Calculated properties

Al2GaMn2Tb (space group Cmcm) by DFT-PBE => atomic volume 17 Å³ per atom